DFT results

| compound | space group | functional | transverse speed of sound in a polycrystal [km/s] | elastic Debye temperature [K] |
|---|---|---|---|---|
| Ag2ZnSiSe3S | No. 1 | DFT (PBEsol) | 1.846 | 218.6 |
| dipotassium monoxide | No. 62 | DFT (PBEsol) | 2.202 | 270.4 |
| ordered Co3Si0.5Ge0.5 | No. 225 | PET-OMat-S (machine-learned potential) | 2.580 | 388.2 |
| K2Li2SeS | Imma | DFT-LDA | 2.675 | 319.8 |
| W-Pd compound WPd2 | No. 71 | DFT-LDA | 2.893 | 396.9 |
| Cu2GaAlSe3S | No. 1 | PET-OMat-S (machine-learned potential) | 2.485 | 297.7 |
| Ag2ZnSiSe2S2 | Pc | DFT (PBEsol) | 1.988 | 238.8 |
| Sn3TeSeI2 | No. 8 | PET-OMAD-S (machine-learned potential) | 1.172 | 119.9 |